Simulation summary

Pu (Fddd) was studied in HISS (remark: doubtful: it relaxed to a cell whose proportions differ from the given one's by over 8%), where its calculated band gap equals 0.0 eV. Measurements on it find a band gap of 0 eV (γ, orthorhombic, metallic, no gap).